Computed values

Task: estimate the r2SCAN with independent particles and HSE06's gap, at long wavelengths result for ordered Rb0.5Na0.5ZnP in P-3m1 (gap: HSE06, wavelength: 589, thickness: 500).
Answer: independent-particle refractive index in the long-wavelength limit 2.70 and Δn(ω→0) in the IPA 0.572